BaVNiAsP (C222_1, no. 20) / DFT (r2SCAN) / energy of formation: -0.97 eV/atom
Mg4CuAu2Ge (C2/m, no. 12) / PET-OMat-S (machine-learned potential) / energy of formation: -0.36 eV/atom